DFT results

## ordered CdSe<sub>0.5</sub>Te<sub>0.5</sub> (P3m1, #156), (11-20)-oriented surface, 8.9 Å thick layer
GGA-PBEsol results
surface energy: 0.23 J/m2